DFT results

1. Cr5 Tl1 V6 (Immm): SOGGA (remark: doubtful: the average over energy may be far from the value at the Fermi level itself, and can even change the other way) density of states within about 0.4 eV of the Fermi level 0.889 states/eV per atom
2. Ag1 Cu2 S8 Sn3 (R-3m), in the unit cell of Ti3Cu2AgS8: hybrid DFT (HSE06) density of states within about 0.4 eV of the Fermi level 0.256 states/eV per atom
3. CrGeAl2 (I4/mmm), at 15 GPa: BEEF-vdW density of states within about 0.4 eV of the Fermi level 0.576 states/eV per atom, largest spin moment on one atom 1.607 μB
4. Al7 Co2 Ru2 (C2/m): DFT (r2SCAN) density of states within about 0.4 eV of the Fermi level 0.530 states/eV per atom
5. Li3 Np1 S4 (Pmmm): DFT-PBEsol density of states within about 0.4 eV of the Fermi level 0.830 states/eV per atom, spin polarisation near the Fermi level 78.52 %, largest spin moment on one atom 2.358 μB, energy relative to the Fmmm order 99.53 meV/atom
6. La3 N6 Ni2 (I4/mmm): MS-B86bl (remark: doubtful: the average over energy may be far from the value at the Fermi level itself, and can even change the other way) density of states within about 0.4 eV of the Fermi level 0.508 states/eV per atom
7. Al3 Mn2 Pt1 (Pmmm), moments alternating up-down-up-down: DFT (r2SCAN) (remark: doubtful: it relaxed to a cell whose proportions differ from the given one's by over 8%) density of states within about 0.4 eV of the Fermi level 0.423 states/eV per atom, largest spin moment on one atom 3.220 μB
8. AuAgPd6In4 (P3m1): hybrid DFT (HSE06) density of states within about 0.4 eV of the Fermi level 0.288 states/eV per atom
9. Y9Al3SO2 (P-3m1), -0.75% uniaxial strain along [0001]: DFT-PBEsol density of states within about 0.4 eV of the Fermi level 0.586 states/eV per atom, energy relative to the unstrained cell 0.408 meV/atom, uniaxial stress, positive in tension -0.787 GPa
10. S6 Te2 W3 Zr1 (Imm2), uniaxial strain ε = +2% along [001]: r2SCAN+rVV10 density of states within about 0.4 eV of the Fermi level 0.362 states/eV per atom
11. Y4IrTe3 (Cmmm), Cmmm order: optB88-vdW density of states within about 0.4 eV of the Fermi level 0.644 states/eV per atom
12. Pt3 Re1 S8 (C2/m): r2SCAN+rVV10 density of states within about 0.4 eV of the Fermi level 0.317 states/eV per atom